Calculations on a Zn atom (bonded to 4 O; 3.18 Å from the defect) at an O vacancy (charge 0; the missing O was bonded to 2 Ga and 1 Zn; nearest metals Zn at 1.5 Å, Ga at 1.9 Å, Ga at 2.4 Å, Zn at 3.2 Å and Zn at 3.4 Å) in a-Ga-Zn-O (cation ratio Ga:Zn = 1:2) with r²SCAN (remark: not checked against measurements; a learned potential made the glass; with the core hole its sign may differ) yield a ΔE<sub>B</sub>(Zn 1s, initial state) with respect to the pristine-film Zn average of 0.10 eV and an initial-state contribution to the Zn 1s binding energy shift, referenced to the same atom with no defect present of 0.23 eV.

With r²SCAN, we obtain for a Zn atom (bonded to 5 O; 2.75 Å from the defect) at interstitial H (charge -1; as H on metal; nearest metals Zn at 1.7 Å, Ga at 1.8 Å, Zn at 2.6 Å, Ga at 2.7 Å and Zn at 2.7 Å) in amorphous Ga-Zn oxide (Ga:Zn = 1:1) (remark: not checked against measurements; a learned potential made the glass; usually not the lowest form at this charge; without the cell's charged background, about 0.2 eV higher per unit of positive charge; with the core hole its sign may differ) a ΔE<sub>B</sub>(Zn 1s, initial state) with respect to the pristine-film Zn average of 0.13 eV and an initial-state contribution to the Zn 1s binding energy shift, referenced to the same atom with no defect present of 0.03 eV.

With r²SCAN, we obtain for a Zn atom (neighbours O at 1.96, 2.08, 2.09 and 2.22 Å; H at 1.88 Å; nearest metal Zn at 2.96 Å; 1.88 Å from the defect) at an O vacancy holding one H (charge +1; as H on metal; the missing O was bonded to 4 Zn; nearest metals Zn at 1.9 Å, Zn at 2.0 Å, Zn at 2.0 Å, Zn at 3.0 Å and Zn at 3.5 Å) in a-In-Zn-O (cation ratio In:Zn = 1:3) (remark: not checked against measurements; a learned potential made the glass; without the cell's charged background, about 0.2 eV higher per unit of positive charge; with the core hole its sign may differ) a ΔE<sub>B</sub>(Zn 1s, initial state) with respect to the pristine-film Zn average of 0.38 eV and an initial-state contribution to the Zn 1s binding energy shift, referenced to the same atom with no defect present of 0.69 eV.

With r²SCAN, we obtain for a Zn atom (bonded to 4 O; 3.63 Å from the defect) at an O vacancy (charge +2; the missing O was bonded to 3 In and 1 Zn; nearest metals In at 2.3 Å, In at 2.4 Å, In at 2.7 Å, Zn at 2.8 Å and Zn at 3.2 Å) in a-In-Zn-O (cation ratio In:Zn = 1:5) (remark: not checked against measurements; a learned potential made the glass; without the cell's charged background, about 0.2 eV higher per unit of positive charge; with the core hole its sign may differ) a ΔE<sub>B</sub>(Zn 1s, initial state) with respect to the pristine-film Zn average of 0.26 eV and an initial-state contribution to the Zn 1s binding energy shift, referenced to the same atom with no defect present of 0.20 eV.

Calculations on a Zn atom (bonded to 4 O; 3.84 Å from the defect) at interstitial H (charge -1; as H on metal; nearest metals Ga at 1.5 Å, Ga at 2.6 Å, Ga at 2.8 Å, Ga at 3.1 Å and Zn at 3.1 Å) in a-Ga-Zn-O (cation ratio Ga:Zn = 2:1) with r²SCAN (remark: not checked against measurements; a learned potential made the glass; usually not the lowest form at this charge; includes a lasting rearrangement of the glass; without the cell's charged background, about 0.2 eV higher per unit of positive charge; with the core hole its sign may differ) yield a ΔE<sub>B</sub>(Zn 1s, initial state) with respect to the pristine-film Zn average of -0.20 eV and an initial-state contribution to the Zn 1s binding energy shift, referenced to the same atom with no defect present of -0.27 eV.

With r²SCAN, we obtain for a Zn atom (bonded to 4 O; 3.73 Å from the defect) at an O vacancy holding one H (charge +1; as H on metal; the missing O was bonded to 2 In, 1 Ga and 1 Zn; nearest metals Ga at 1.7 Å, In at 2.2 Å, In at 2.5 Å, Zn at 2.5 Å and Ga at 3.2 Å) in amorphous indium gallium zinc oxide with an atomic ratio of In:Ga:Zn = 2:1:3 (remark: not checked against measurements; a learned potential made the glass; without the cell's charged background, about 0.2 eV higher per unit of positive charge; with the core hole its sign may differ) a ΔE<sub>B</sub>(Zn 1s, initial state) with respect to the pristine-film Zn average of -0.18 eV and an initial-state contribution to the Zn 1s binding energy shift, referenced to the same atom with no defect present of 0.13 eV.

Calculations on a Zn atom (bonded to 3 O; to 4 O without the defect; 2.26 Å from the defect) at interstitial H (charge -1; as a hydroxyl; nearest metals Zn at 2.3 Å, Zn at 2.4 Å, Zn at 2.6 Å, Ga at 2.6 Å and Zn at 2.6 Å) in a-Ga-Zn-O (cation ratio Ga:Zn = 1:5) with r²SCAN (remark: not checked against measurements; a learned potential made the glass; metals trap two of the electrons, and in HSE06 such forms are almost never as stable as charge +1; includes a lasting rearrangement of the glass; without the cell's charged background, about 0.2 eV higher per unit of positive charge; with the core hole its sign may differ) yield a ΔE<sub>B</sub>(Zn 1s, initial state) with respect to the pristine-film Zn average of 0.89 eV and an initial-state contribution to the Zn 1s binding energy shift, referenced to the same atom with no defect present of 0.09 eV.